DFT results

* orthorhombic AgRbI2 (space group No. 63): r²SCAN+rVV10 shifted to the HSE06 gap refractive index at long wavelengths 1.95, electronic permittivity 3.82, refractive index at 589 nm 2.03, birefringence at long wavelengths 0.035, birefringence at 589 nm 0.030, Abbe number 15
* orthorhombic BeHgS2 (space group No. 31): r²SCAN shifted to the HSE06 gap refractive index at long wavelengths 2.53, electronic permittivity 6.42, refractive index at 589 nm 2.77, birefringence at long wavelengths 0.228, birefringence at 589 nm 0.184, onset of direct absorption at 1 per μm 2.22 eV
* hexagonal Ni6Cd2PbTe3O18 (space group No. 176): r²SCAN+U shifted to the HSE06 gap refractive index at long wavelengths 2.08, electronic permittivity 4.31, refractive index at 589 nm 2.13, birefringence at long wavelengths 0.016, birefringence at 589 nm 0.012, Abbe number 26
* monoclinic KFeCr2O9 (space group No. 11): r²SCAN+U shifted to the HSE06 gap refractive index at long wavelengths 2.16, electronic permittivity 4.68, refractive index at 589 nm 2.59, birefringence at long wavelengths 0.197, birefringence at 589 nm 0.858, onset of direct absorption at 1 per μm 1.96 eV
* Tl3Y2SbSe6 (space group C2/m): r²SCAN+rVV10 shifted to the HSE06 gap refractive index at long wavelengths 3.18, electronic permittivity 10.1, refractive index at 589 nm 4.06, birefringence at long wavelengths 0.067, birefringence at 589 nm 0.395, onset of direct absorption at 1 per μm 1.77 eV
* Ca3USc2As6 (space group C2/m): r²SCAN shifted to the HSE06 gap + spin-orbit coupling refractive index at long wavelengths 3.51, electronic permittivity 12.3, refractive index at 589 nm 4.23, birefringence at long wavelengths 0.344, birefringence at 589 nm 0.415, onset of direct absorption at 1 per μm 1.35 eV
* monoclinic V2LiRbO6 (space group No. 15): r²SCAN shifted to the HSE06 gap refractive index at long wavelengths 1.85, electronic permittivity 3.42, refractive index at 589 nm 1.90, birefringence at long wavelengths 0.116, birefringence at 589 nm 0.121, Abbe number 23
* ZnAlF5 (space group C2/c): r²SCAN shifted to the HSE06 gap refractive index at long wavelengths 1.41, electronic permittivity 2.00, refractive index at 589 nm 1.42, birefringence at long wavelengths 0.013, birefringence at 589 nm 0.013, Abbe number 120
* double perovskite NbAlCa2O6: r²SCAN shifted to the HSE06 gap refractive index at long wavelengths 2.03, electronic permittivity 4.13, refractive index at 589 nm 2.08, birefringence at long wavelengths 0.011, birefringence at 589 nm 0.012, Abbe number 31
* rhombohedral Na3P4 (space group No. 167): r²SCAN shifted to the HSE06 gap refractive index at long wavelengths 2.53, electronic permittivity 6.43, refractive index at 589 nm 2.89, birefringence at long wavelengths 0.334, birefringence at 589 nm 0.508, onset of direct absorption at 1 per μm 2.33 eV
* GaSbF6 (space group C2/m): r²SCAN shifted to the HSE06 gap refractive index at long wavelengths 1.61, electronic permittivity 2.59, refractive index at 589 nm 1.64, birefringence at long wavelengths 0.003, birefringence at 589 nm 0.003, Abbe number 30
* C6H6S6 (space group P21/c): r²SCAN+rVV10 shifted to the HSE06 gap refractive index at long wavelengths 2.06, electronic permittivity 4.22, refractive index at 589 nm 2.13, birefringence at long wavelengths 0.325, birefringence at 589 nm 0.389, Abbe number 18
* monoclinic TlPuAs2O8 (space group No. 12): r²SCAN shifted to the HSE06 gap refractive index at long wavelengths 1.98, electronic permittivity 3.93, refractive index at 589 nm 2.16, birefringence at long wavelengths 0.096, birefringence at 589 nm 0.269, onset of direct absorption at 1 per μm 2.04 eV
* monoclinic C12H9ClN4O6 (space group No. 4): r²SCAN+rVV10 shifted to the HSE06 gap refractive index at long wavelengths 1.89, electronic permittivity 3.56, refractive index at 589 nm 2.00, birefringence at long wavelengths 0.444, birefringence at 589 nm 0.568, Abbe number 7.9
* C13H14N2O3 (space group P-1): r²SCAN+rVV10 shifted to the HSE06 gap refractive index at long wavelengths 1.82, electronic permittivity 3.30, refractive index at 589 nm 1.92, birefringence at long wavelengths 0.602, birefringence at 589 nm 0.789, onset of direct absorption at 1 per μm 3.11 eV
* rhombohedral Bi2SrLi2Na2 (space group No. 166): r²SCAN+rVV10 shifted to the HSE06 gap refractive index at long wavelengths 3.08, electronic permittivity 9.49, refractive index at 589 nm 4.23, birefringence at long wavelengths 0.108, birefringence at 589 nm 0.369, onset of direct absorption at 1 per μm 1.07 eV
* RbTaS3 (space group P21/m): r²SCAN+rVV10 shifted to the HSE06 gap refractive index at long wavelengths 2.47, electronic permittivity 6.11, refractive index at 589 nm 2.79, birefringence at long wavelengths 0.514, birefringence at 589 nm 0.898, onset of direct absorption at 1 per μm 1.65 eV
* orthorhombic RbHClF (space group No. 46): r²SCAN shifted to the HSE06 gap refractive index at long wavelengths 1.50, electronic permittivity 2.25, refractive index at 589 nm 1.51, birefringence at long wavelengths 0.036, birefringence at 589 nm 0.037, Abbe number 59
* tetragonal Sb2O2BrCl (space group No. 99): r²SCAN+rVV10 shifted to the HSE06 gap refractive index at long wavelengths 2.51, electronic permittivity 6.32, refractive index at 589 nm 2.65, birefringence at long wavelengths 0.274, birefringence at 589 nm 0.320, onset of direct absorption at 1 per μm 3.62 eV
* orthorhombic TiMnSr2O5 (space group No. 46): r²SCAN+U shifted to the HSE06 gap refractive index at long wavelengths 2.10, electronic permittivity 4.41, refractive index at 589 nm 2.21, birefringence at long wavelengths 0.124, birefringence at 589 nm 0.193, onset of direct absorption at 1 per μm 2.90 eV
* monoclinic CaMn3P4O14 (space group No. 14): r²SCAN+U shifted to the HSE06 gap refractive index at long wavelengths 1.67, electronic permittivity 2.80, refractive index at 589 nm 1.69, birefringence at long wavelengths 0.009, birefringence at 589 nm 0.010, Abbe number 68
* monoclinic VRbBrCl4 (space group No. 12): r²SCAN+U+rVV10 shifted to the HSE06 gap refractive index at long wavelengths 1.79, electronic permittivity 3.22, refractive index at 589 nm 1.90, birefringence at long wavelengths 0.099, birefringence at 589 nm 0.165, onset of direct absorption at 1 per μm 2.43 eV
* hexagonal CoNa6S4 (space group No. 186): r²SCAN shifted to the HSE06 gap refractive index at long wavelengths 1.88, electronic permittivity 3.54, refractive index at 589 nm 1.95, birefringence at long wavelengths 0.010, birefringence at 589 nm 0.011, Abbe number 17
* triclinic C14H10O4Sn (space group No. 2): r²SCAN+rVV10 shifted to the HSE06 gap refractive index at long wavelengths 1.98, electronic permittivity 3.93, refractive index at 589 nm 2.14, birefringence at long wavelengths 0.135, birefringence at 589 nm 0.171, Abbe number 6.9
* monoclinic NiCa2AsO6 (space group No. 11): r²SCAN+U shifted to the HSE06 gap refractive index at long wavelengths 2.79, electronic permittivity 7.78, refractive index at 589 nm 1.67, birefringence at long wavelengths 1.116, birefringence at 589 nm 0.940, onset of direct absorption at 1 per μm 1.21 eV
* Rb2PrSmSe4 (space group P2/m): r²SCAN+rVV10 shifted to the HSE06 gap refractive index at long wavelengths 2.28, electronic permittivity 5.20, refractive index at 589 nm 2.44, birefringence at long wavelengths 0.125, birefringence at 589 nm 0.176, onset of direct absorption at 1 per μm 3.18 eV
* tetragonal In2Ra3O5Cl2 (space group No. 139): r²SCAN shifted to the HSE06 gap refractive index at long wavelengths 1.95, electronic permittivity 3.79, refractive index at 589 nm 2.00, birefringence at long wavelengths 0.037, birefringence at 589 nm 0.047, onset of direct absorption at 1 per μm 3.28 eV
* monoclinic Ru2NiBaO8 (space group No. 12): r²SCAN+U shifted to the HSE06 gap refractive index at long wavelengths 2.19, electronic permittivity 4.81, refractive index at 589 nm 2.36, birefringence at long wavelengths 0.120, birefringence at 589 nm 0.167, onset of direct absorption at 1 per μm 2.48 eV
* Cu2Mn3Ti(PO4)6 (space group P1): r²SCAN+U shifted to the HSE06 gap refractive index at long wavelengths 1.91, electronic permittivity 3.65, refractive index at 589 nm 2.04, birefringence at long wavelengths 0.107, birefringence at 589 nm 0.132, onset of direct absorption at 1 per μm 2.25 eV
* Rb3PbMg2Cl9 (space group P-3m1): r²SCAN shifted to the HSE06 gap + spin-orbit coupling refractive index at long wavelengths 1.75, electronic permittivity 3.07, refractive index at 589 nm 1.79, birefringence at long wavelengths 0.015, birefringence at 589 nm 0.016, Abbe number 28
* orthorhombic ScAgBaTe2Se (space group No. 63): r²SCAN+rVV10 shifted to the HSE06 gap refractive index at long wavelengths 2.88, electronic permittivity 8.31, refractive index at 589 nm 3.32, birefringence at long wavelengths 0.121, birefringence at 589 nm 0.079, onset of direct absorption at 1 per μm 1.65 eV
* Y2Bi4S9 (space group P-3c1): r²SCAN shifted to the HSE06 gap + spin-orbit coupling refractive index at long wavelengths 3.17, electronic permittivity 10.1, refractive index at 589 nm 4.20, birefringence at long wavelengths 0.037, birefringence at 589 nm 0.167, onset of direct absorption at 1 per μm 1.75 eV